| Crystal | Space group | Functional | log-log slope of magnetic moment versus volume | K [GPa] |
|---|---|---|---|---|
| Mn-Pt-Cu compound MnPt4Cu3 | I4/mmm | r2SCAN meta-GGA | 0.48 | 202 |